First-principles data

crystal & symmetry & system & measured & functional & remark & result \\
\hline
Cu2TiBr6 & R-3 & - & - & hybrid DFT (HSE06) & doubtful & hole mass (harmonic mean over directions) 0.862 m_e \\
Mo2WH3 & Cmcm & - & - & r²SCAN-L & - & density of states within about 0.4 eV of the Fermi level 0.455 states/eV per atom; energy of mixing from WH and MoH in the P63/mmc structure -1.244 meV/atom \\
LiGaSeS & I212121 & (001) biaxial strain, ε = -1.5% & - & DFT (r2SCAN) & - & volume 21 Å³ per atom \\
CuZr2N & R-3m & - & - & DFT (PBEsol) & - & formation energy -0.9 eV per atom \\
KCa2Cd2As3 & R-3m & - & - & SevenNet-l3i5 (machine-learned potential) & without LO-TO splitting & highest zone-center phonon frequency 235 cm⁻¹ \\
NaLi2YP2 & P-3m1 & - & - & DFT (PBEsol) & doubtful & static dielectric constant 28 \\
antimony selenobromide & Cmc21 & - & SbSeBr (SbSI type, Pnma): band gap = 1.84 eV & PBEsol+D3(BJ) & - & computed band gap 0.9 eV \\
Mg3Cd2O5 & Immm & at the lattice parameters of Mg3Zn2O5 & - & hybrid DFT (HSE06) & - & computed smallest direct gap 4.312 eV \\
Sc4HfTiIr6 & C2/m & -1% biaxial strain in the (100) plane & - & hybrid DFT (HSE06) & - & density of states within about 0.4 eV of the Fermi level 0.281 states/eV per atom; energy relative to the unstrained cell 4.106 meV/atom; mean in-plane stress, positive in tension -4.022 GPa \\
MnCoSi4 & P4/mmm & at the lattice parameters of MnOsSi4 & - & hybrid DFT (HSE06) & - & lowest optical phonon at the zone centre (negative if imaginary) 115.9 cm⁻¹ \\
Ba2Zn3Ag & R-3m & - & - & TPSS & - & density of states within about 0.2 eV of the Fermi level 0.880 states/eV per atom \\
HfPt2O6 & P-31m & - & - & PET-OMat-S (machine-learned potential) & - & lowest optical phonon at the zone centre (negative if imaginary) 148.2 cm⁻¹; mean lattice thermal conductivity at 300 K 25.23 W/(m K); lattice thermal conductivity across the c axis at 300 K 28.62 W/(m K); lattice thermal conductivity along the c axis at 300 K 18.46 W/(m K); mean lattice thermal conductivity at 300 K with a single isotope of each element 25.47 W/(m K) \\
HgCd3Te4 & I-42m & - & - & LAK & - & volume 38 Å³ per atom \\
GeSi4 & I-4m2 & at p = 1.5 GPa & - & SCAN & - & computed smallest direct gap 0.703 eV \\
WAl3 & Pm-3m & - & - & hybrid DFT (HSE06) & doubtful: the k-mesh, or the interpolation on it, may be too coarse & density of states within about 0.2 eV of the Fermi level 0.638 states/eV per atom; mean Fermi velocity 4.553 10⁵ m/s \\
IrPt2Ag & Pmmm & - & - & DFT (PBEsol) & - & density of states within about 0.2 eV of the Fermi level 1.222 states/eV per atom; mean Fermi velocity 2.698 10⁵ m/s; shear modulus (Hill average) 86.38 GPa; Young's modulus (Hill average) 232.4 GPa; Poisson's ratio (Hill average) 0.345; longitudinal speed of sound in a polycrystal 4.389 km/s \\